DFT (r2SCAN) predicts that orthorhombic CaCu$_{2}$Zn$_{10}$ (Fmmm) has a mean Bader basin volume (Ca) of 13.3 Å³, a mean Bader basin volume (Cu) of 13.8 Å³ and a mean Bader basin volume (Zn) of 15.2 Å³.
DFT (r2SCAN) gives hexagonal LaPdAuSn (P6$_{3}$mc) a states at Fermi level with spin-orbit coupling of 0.80 per eV per atom.
DFT (r2SCAN) gives monoclinic Sr$_{2}$CoN$_{2}$ (C2/m) a mean Bader charge (Sr) of 1.40 e, a mean Bader charge (Co) of 0.48 e and a mean Bader charge (N) of -1.64 e.
DFT (r2SCAN) predicts that tetragonal Sr$_{2}$Rh$_{3}$ZnSb$_{4}$ (P-4m2) has a volume of 22.6 Å³/atom.
r²SCAN+rVV10 gives rhombohedral Y$_{8}$GaTe$_{4}$Se$_{3}$ (R-3m) a width of hyperbolic range of 0.26 eV and a mean interband ε2 from 800 to 2500 nm of 15.
r²SCAN+U predicts that Ba2Ni(BO3)2 (R-3m) has an electron mass (in the ab plane) of 2.8 m_e and an electron mass (along c) of 3.7 m_e.
DFT (r2SCAN) gives hexagonal ordered CaGa$_{0.2}$Al$_{0.8}$Si (P-6m2) a volume of 22.1 Å³/atom.
DFT (r2SCAN) gives orthorhombic CaRhAs$_{2}$ (Cmcm) a nearest neighbours (Rh–As) of 2.41 Å and a nearest neighbours (Ca–As) of 3.05 Å.
DFT (r2SCAN) gives hexagonal NaAmO$_{2}$(CO$_{3}$) (P6$_{3}$/mmc) a magnetic moment of 0.50 μB/atom.
r²SCAN+rVV10 gives C8H12N2NiO4S2 (P21) an energy above hull of 196 meV/atom, a cohesive energy of 4.58 eV/atom and a density of 1.89 g/cm³.
DFT (r2SCAN) gives orthorhombic K$_{3}$TcO$_{4}$ (Pmn2$_{1}$) a hole mass (along a) of 4.8 m_e, a hole mass (along c) of 4.9 m_e and a hole mass (along b) of 9.5 m_e.
r²SCAN+rVV10 gives monoclinic CsNaTiS$_{3}$ (C2/c) a gap slope with pressure of -49.4 meV/GPa, a calculated gap slope with log volume of 1.69 eV, a calculated least direct gap slope with log volume of 1.69 eV and a hydrostatic bulk modulus of 34.2 GPa.